DFT results

NbMoGaC in #186
functional: r2SCAN
B0: 192 GPa

InI2 in #52
functional: strained cells' levels (r2SCAN, without spin-orbit coupling)
deformation potential constant for holes: 3.7 eV

chalcopyrite MgSiAs2 in #122
functional: phonons at Γ and the response to a field (r2SCAN)
static relative permittivity supplied to AMSET: 10.8
effective polar optical phonon energy: 44 meV

La3SbO in Pm-3m
functional: r2SCAN+rVV10
shear modulus of elasticity: 31 GPa
E: 83 GPa

Sr2Ag2NiO2Se2 in #139, temperature: 300
functional: Boltzmann equation in the hybrid HSE06
remark: without scattering by spins
average κL at room temperature (HSE06, BTE): 1.22 W m-1 K-1
HSE06 Boltzmann-transport lattice thermal conductivity κl along the poorest-conducting direction at room temperature: 0.50 W m-1 K-1
lattice thermal conductivity anisotropy ratio κ_max/κ_min at room temperature (BTE, HSE06): 3.16

Sb2TeSe2 in #12
functional: Boltzmann equation in r2SCAN+rVV10
fraction of the phonon thermal conductivity carried by interband tunneling at room temperature (r2SCAN BTE): 15.61 %
highest-to-lowest directional ratio of lattice thermal conductivity κl at room temperature obtained by solving the BTE with r2SCAN force constants: 3.02
mean relative phonon linewidth at room temperature (BTE, r2SCAN): 4.74 %
average lattice thermal conductivity at room temperature from the Boltzmann transport equation with r2SCAN: 0.95 W m-1 K-1

Cu2ZnSiSe2S2 in P1, temperature: 600, bands: hse06, carriers: holes, doping: 19
functional: phonons at Γ and the response to a field (r2SCAN)
static relative permittivity supplied to AMSET: 9.7
effective polar optical phonon energy: 35 meV

Zn4Se3S in #215
functional: G0W0 with spin-orbit coupling
theoretical VBM–CBM gap: 2.85 eV

ScIn3N4 in #8, temperature: 300, mass of: Sc, mass: 114.8
functional: Boltzmann equation in r2SCAN, with Sc's mass set to 114.8
κl,avg (300 K, BTE, r2SCAN, mass of one element modified): 77.13 W m-1 K-1
phonon thermal conductivity κph in the highest-κ direction at room temperature, from the Boltzmann equation with r2SCAN and a modified mass for one element: 82.95 W m-1 K-1
lowest directional κL at room temperature (r2SCAN, phonon BTE, mass of one element altered): 73.26 W m-1 K-1
lattice thermal conductivity anisotropy κ_max/κ_min at room temperature with one element's mass changed (BTE, r2SCAN): 1.13
isotopically pure average lattice thermal conductivity at room temperature (r2SCAN, BTE, one element's mass changed): 77.55 W m-1 K-1
mean relative phonon linewidth at room temperature (BTE, r2SCAN, one element's mass changed): 0.30 %

TaNbC2 in R-3m
functional: the Boltzmann equation for a metal (on r2SCAN's electron-phonon coupling, with PBEsol's spin-orbit correction)
r2SCAN electron mean free path at room temperature, including any spin-orbit correction: 3.6 nm
intrinsic (phonon-limited) resistivity ρe-ph at room temperature (r²SCAN plus SOC correction, if any): 23.18 μΩ·cm
electrical resistivity of a square nanowire 8 nm wide at room temperature (r2SCAN, with any SOC correction): 31.6 μΩ·cm
electron Drude lifetime τD at room temperature from r2SCAN, with spin–orbit correction if any: 4.0 fs
resistivity anisotropy ρ_max/ρ_min (r2SCAN, with any spin-orbit correction): 1.14
ρph(300 K) along the best-conducting direction (r2SCAN, SOC-corrected where applicable): 22.24 μΩ·cm

CuIn3Se5 in #20
functional: HSE06
theoretical minimum direct energy gap: 0.84 eV
theoretical band gap with SOC: 0.78 eV
experiment: CuIn3Se5 (phase not stated): band gap 1.23 eV

Sr5Bi2O2 in #123
functional: AMSET without the carriers' screening of phonons (r2SCAN's bands fitted to HSE06's, with spin-orbit coupling)
hole mobility at 600 K (AMSET): 44 cm2/V·s
peak thermoelectric power factor (PF) for holes calculated with AMSET at 600 K: 4.8 μW/(cm K²)
thermoelectric power from AMSET for 10¹⁹ holes/cm³ at 600 K: 222 μV/K
p-type zT_max at 600 K for an assumed κ_lat: 0.20
hole drift mobility along the second-best axis at T = 600 K from AMSET: 57 cm2/V·s
hole POP scattering rate at 600 K (undoped crystal): 171.1 per ps

delafossite AgFeO2 in #166
functional: r2SCAN+U
mass per unit volume: 6.51 g cm⁻³
energy above the lowest-energy combination of other phases: -30 meV/atom
experiment: density 6.39 g/cm³ (delafossite, single crystal, Berman balance in toluene)

WNi9Ga2 in P4/mmm
functional: r2SCAN
shear modulus of elasticity: 102 GPa
E: 266 GPa

Zr2CoNi in Fm-3m
functional: r2SCAN
E_form: -0.30 eV/atom

Cu2MgSnS4 in #111
functional: perturbation theory (r2SCAN)
high-frequency dielectric constant used as input to AMSET: 8.4

LiPbCl3 in Cmc21
functional: HSE06+D3
remark: with a line 91% as strong at 361 cm⁻¹
frequency ω of the mode with the highest IR intensity at the HSE06 level: 168 1/cm

melilite-type Ba2ZnGe2O7
functional: Boltzmann equation in r2SCAN
fraction of the phonon thermal conductivity carried by interband tunneling at room temperature (r2SCAN BTE): 13.86 %
highest-to-lowest directional ratio of lattice thermal conductivity κl at room temperature obtained by solving the BTE with r2SCAN force constants: 1.24
minimum principal component of κph(300 K) from the BTE at the r²SCAN level: 1.99 W m-1 K-1
mode-averaged phonon linewidth normalized by frequency at room temperature with the r2SCAN meta-GGA: 3.1 %
average lattice thermal conductivity at room temperature from the Boltzmann transport equation with r2SCAN: 2.30 W m-1 K-1

Ag2ZnGeS4 in #7
functional: HSE06
theoretical minimum direct energy gap: 2.28 eV
theoretical band gap with SOC: 2.27 eV
experiment: Ag2ZnGeS4 (phase not stated): band gap 2.5 eV (powder); Ag2ZnGeS4 (tetragonal, I-42m): band gap 2.5 eV

RbNb2PS10 in #7
functional: HSEsol
net magnetization: 0.00 μB/atom

In3Se4 in #166
functional: r2SCAN+rVV10
cell volume per atom: 25.2 Å^3/atom

SbSiTe3 in #148
functional: r2SCAN
mass per unit volume: 5.18 g cm⁻³
energy above the lowest-energy combination of other phases: -22 meV/atom
cohesive energy of the solid: 2.95 eV/atom

Ba3ZrF10 in #63
functional: r2SCAN
κ_lat along the a axis at room temperature from the phonon Boltzmann equation in r2SCAN: 0.85 W m-1 K-1
r2SCAN lattice thermal conductivity κL in the b direction at room temperature from the phonon Boltzmann equation: 0.65 W m-1 K-1
lattice thermal conductivity κL in the c direction at room temperature from the phonon BTE with the r2SCAN functional: 1.18 W m-1 K-1
cutoff MFP giving half of the total lattice thermal conductivity at room temperature by the BTE with the r2SCAN meta-GGA: 1.4 nm
isotope-pure κph at room temperature, averaged over directions (BTE, r2SCAN): 0.89 W m-1 K-1
four-phonon contribution to the total scattering rate of heat-carrying phonons at room temperature (BTE, r2SCAN): 23.1 %

AuGaO2 in P63/mmc
functional: r2SCAN
mass per unit volume: 10.31 g cm⁻³
energy above the lowest-energy combination of other phases: 3 meV/atom
cohesive energy of the solid: 4.32 eV/atom